Within HSE, pyrite-type tin dioxide (Pa$\bar{3}$) is found to have a photon energy at which the absorption coefficient reaches 10 μm⁻¹ of 4.645 eV, an optical reflectance for 589 nm light of 12.56 %, a refractive index at 589 nm of 2.098, a refractive index at 193 nm of 2.298 and an extinction coefficient k at 193 nm of 0.362. In the lab, SnO2 (rutile, P42/mnm) shows a refractive index of 1.9968 (tetragonal). Within HSE, triclinic Ba$_{7}$SrGe$_{4}$As$_{8}$ (P1) is found to have a photon energy at which the absorption coefficient reaches 10 μm⁻¹ of 1.685 eV, an optical reflectance for 589 nm light of 35.14 %, a refractive index at 589 nm of 3.661, an extinction coefficient k at 589 nm of 0.924, a refractive index at 193 nm of 1.522 and an extinction coefficient k at 193 nm of 1.992.